Calculated properties

Ge(100)-(2×1), with one OH and one H on each dimer, and every OH on the same side of the row, Mo atom (bonded to 2 O and 2 Cl, and to O of the surface) of intact adsorbed MoO2Cl2, coverage 0.78 per nm² / r2SCAN on r2SCAN+rVV10 geometries (remark: less sure, as electrons probably drifted into a level that the hole pulls down) / Q_Bader of Mo (final state, incl. core-hole charge): 2.13 e / Bader electrons gained by the adsorbate upon core-hole creation (overestimates the charge transfer): 0.71
added Mo atom in a-Al3O3N, for q = +3, averaged over cells with only the lowest-energy site of each counted / DFT (r2SCAN) (remark: a learned potential made the glass) / Bader charge on the Mo atom: 1.75 e / net spin magnetization: 3 Bohr magnetons